[BEEF-vdW] Ca2In (P-62m): formation energy = -0.34 eV per atom
[BEEF-vdW] AuLi4 (I4/m): formation energy = -0.33 eV per atom
[SevenNet-l3i5 (machine-learned potential)] Cs3KF4 (R3m): formation energy = -2.67 eV per atom
[HSE06+D3(BJ)] FePtSe (P-3m1) (remark: doubtful: it includes the strain energy of another functional's geometry): formation energy = -0.05 eV per atom
[SG4] Rb2AsSnH (P21/m): formation energy = -0.27 eV per atom
[SevenNet-l3i5 (machine-learned potential)] SnGe4Te5 (C2/m): formation energy = -0.12 eV per atom
[HSE] W2Ru4IrPt (C2), ordered variant in C2 (remark: doubtful: it includes the strain energy of another functional's geometry): formation energy = -0.32 eV per atom
[PET-OMat-S (machine-learned potential)] Ta3SnC4 (Pm): formation energy = 0.52 eV per atom
[r²SCAN] Cu6Si (P4/mmm): formation energy = 0.04 eV per atom
[r2SCAN+rVV10] TiReS3Se (R3m): formation energy = -0.89 eV per atom
[DFT-LDA] Ti4AlGaC2 (P-6m2): formation energy = -0.82 eV per atom
[r2SCAN+SOC] TaWSi2 (R-3m) (remark: doubtful: it includes the strain energy of another functional's geometry): formation energy = 0.33 eV per atom
[DFT-LDA] VPt3Se6Te2 (P3m1) (remark: doubtful: it includes the strain energy of another functional's geometry): formation energy = -0.41 eV per atom
[GGA-PBEsol] TaNbC2 (P2/m), ordered variant in P2/m: formation energy = -0.66 eV per atom
[SOGGA] Ta3Ir4Co (P4/mmm): formation energy = -0.39 eV per atom
[GGA-PBEsol] AuCd2GaS4 (I-42m): formation energy = -0.51 eV per atom
[HSE] YIn3AlN5 (Imm2): formation energy = -0.47 eV per atom
[rev-vdW-DF2] CrMn2Cl6 (C2/m): formation energy = -1.11 eV per atom
[r²SCAN] Ag2Al2STe3 (P1), P1-ordered, unlike-pair fraction 42%: formation energy = -0.53 eV per atom
[HSE] Y2CrAlO6 (P4/mmm) (remark: not the ground state): formation energy = -3.08 eV per atom
[HSE] Nb2MoIrO8 (Imm2) (remark: doubtful: it includes the strain energy of another functional's geometry): formation energy = -2.12 eV per atom
[PET-OMat-S (machine-learned potential)] LaCo2GeSb (P4/nmm): formation energy = -0.55 eV per atom
[GGA-PBEsol] RbKHgSb (P63mc): formation energy = -0.27 eV per atom
[SevenNet-0 (machine-learned potential)] YGe2 (P6/mmm): formation energy = -0.52 eV per atom
[PET-OMat-S (machine-learned potential)] RhNiAl (P3m1): formation energy = -0.13 eV per atom
[RPA@r2SCAN] Ba2WTiO6 (Fm-3m): formation energy = -2.98 eV per atom
[rev-vdW-DF2] C6H2B2Cl2Se4 (P-1): formation energy = -0.06 eV per atom
[HSE] TaPt4S6Se4 (P3m1) (remark: doubtful: it includes the strain energy of another functional's geometry): formation energy = -0.54 eV per atom
[MACE-MPA-0 (machine-learned potential)] Zn6SSeTe4 (P3m1): formation energy = -0.54 eV per atom
[r2SCAN+SOC] W3As4 (I4/mmm): formation energy = 0.24 eV per atom
[r²SCAN] Co4Ta2Si3Ge (Amm2): formation energy = -0.32 eV per atom
[WC] Ti3NO2 (P-3m1) (remark: doubtful: it includes the strain energy of another functional's geometry): formation energy = -2.31 eV per atom